Computed values

Compound & Space group & System & Method & Work function [eV] \\
\hline
NiSeS(001) & P2$_{1}$3 & film thickness 11.3 Å & DFT (PBEsol) & 4.90 \\
Ta$_{3}$Al(010) & Cmcm & film thickness 4.7 Å & r2SCAN+rVV10+SOC & 4.62 \\
SrMgPdGe$_{2}$(100) & I$\bar{4}$m2 & film thickness 8.6 Å & optB86b-vdW & 3.65 \\
YCuIn(10$\bar{1}$0) & P$\bar{6}$2m & film thickness 12.9 Å & SG4 & 3.21 \\
TiVRuSn(110) & F$\bar{4}$3m & film thickness 6.7 Å & HSE12s & 4.36 \\
TaMo$_{2}$B$_{2}$(100) & P4/mbm & film thickness 9.1 Å & DFT (r2SCAN) & 4.51 \\
LaAgCu(001) & C2/m & film thickness 11.5 Å & HSEsol & 3.71 \\
V3Ru2 & P4/mmm & (110) surface, 6.3 Å film & hybrid DFT (HSE06) & 4.76 \\
ordered Sr$_{1.5}$Ca$_{0.5}$Zn & - & (110) surface slab, ca. 8 Å thick & WC & 1.41 \\
Ni5Ge & Cmme & (110) surface, 4.0 Å film & AM05 & 4.77 \\
Sr$_{3}$Pd$_{2}$Ge$_{4}$ & - & (110) surface slab, approximately 8 Å thick, indexed in the ordered unit cell, with Pt on the outermost Pd sites & hybrid DFT (HSE06) & 3.52 \\
Ba$_{2}$Au(100) & I4/mcm & film thickness 15.7 Å & DFT (r2SCAN) & 2.26 \\